Simulation summary

O4ScTa (space group No. 36), at 6 gigapascals by DFT (PBEsol) (remark: doubtful) → electron effective mass 1.88 m_e
AlNaTe2 (space group No. 140) by DFT (LDA) → calculated band gap 1.2 eV
CoScTe (space group No. 131) by SevenNet-l3i5 (machine-learned potential) → volume 19 Å³ per atom
HfN2OSi (space group No. 9) by DFT (PBEsol) → electron effective mass 0.60 m_e
Cu6STe5 (space group No. 25), biaxial ε∥ = +0.5%, (001) plane by DFT (r2SCAN) (remark: doubtful: it includes the strain energy of another functional's geometry) → energy relative to the unstrained structure -0.717 meV per atom
AsF2KSr2 (space group No. 187), at 2 gigapascals by MACE-MPA-0 (machine-learned potential) → volume 24 Å³ per atom
thorianite (O2Th), shear strain of +5.4% between the [001] and [110] directions by DFT (PBEsol) → energy relative to the unstrained structure 10.31 meV per atom, tangential stress 4.263 GPa
CCr4N3 (space group No. 221) by DFT (PBE) (remark: not the ground state; doubtful) → enthalpy of formation -0.4 eV atom⁻¹